GaInSc4C2 in P-6m2; SevenNet-l3i5 (machine-learned potential); frequency of the lowest Γ-point optical mode (negative values denote imaginary frequencies): 62.00 1/cm
AgSbS in Pnma; PET-OMat-S (machine-learned potential); frequency of the lowest Γ-point optical mode (negative values denote imaginary frequencies): 16.77 1/cm
Au2Ti in I4/mmm, under biaxial strain of -1.2% in the (100) plane; r2SCAN; frequency of the lowest Γ-point optical mode (negative values denote imaginary frequencies): 114.3 1/cm
PbCsO6I in P312, at the lattice parameters of CsGeO6I; r2SCAN; frequency of the lowest Γ-point optical mode (negative values denote imaginary frequencies): 29.58 1/cm
Co5Ni in P4/mmm; HSE06 (remark: doubtful: the run may have ended in a false, metastable or unconverged electronic or spin state); frequency of the lowest Γ-point optical mode (negative values denote imaginary frequencies): 98.55 1/cm
BiGaO4 in Cmmm; r2SCAN (remark: doubtful); frequency of the lowest Γ-point optical mode (negative values denote imaginary frequencies): 96.79 1/cm
In2BaO4 in Fd-3m; r2SCAN+D3(BJ); frequency of the lowest Γ-point optical mode (negative values denote imaginary frequencies): 98.89 1/cm; relative permittivity εr (electronic contribution, averaged over directions): 4.014; long-wavelength index of refraction (isotropic average): 2.004; ne − no: 0.000
Rb3K3OTe2 in Fmm2; r2SCAN; frequency of the lowest Γ-point optical mode (negative values denote imaginary frequencies): 27.97 1/cm; relative permittivity εr (electronic contribution, averaged over directions): 3.830; long-wavelength index of refraction (isotropic average): 1.957
MgCaLi2Br4Cl2 in P1; r2SCAN; frequency of the lowest Γ-point optical mode (negative values denote imaginary frequencies): 59.20 1/cm; relative permittivity εr (electronic contribution, averaged over directions): 3.040; long-wavelength index of refraction (isotropic average): 1.744
diindium pentatelluride in I4/m, under biaxial strain of -1.5% in the (001) plane; PET-OMAD-S (machine-learned potential); frequency of the lowest Γ-point optical mode (negative values denote imaginary frequencies): 39.26 1/cm
W3Zr3Ge2Si in P-62m; r2SCAN; frequency of the lowest Γ-point optical mode (negative values denote imaginary frequencies): 112.0 1/cm
niobium(II) sulfide in I4_1md; PBEsol; frequency of the lowest Γ-point optical mode (negative values denote imaginary frequencies): 161.6 1/cm; e-ph resistivity at 300 K (I ∥ ab): 25.39 μΩ·cm; phonon resistivity ρph parallel to c at T = 300 K: 47.32 μΩ·cm; λep: 0.677; average distance an electron travels between collisions at 300 K: 3.861 nm